Li5HBr3F [Cm]
functional: r2SCAN
lowest optical phonon at the zone centre (negative if imaginary): -346.9 cm⁻¹
mean electronic relative permittivity: 2.640
long-wavelength refractive index (mean over directions): 1.625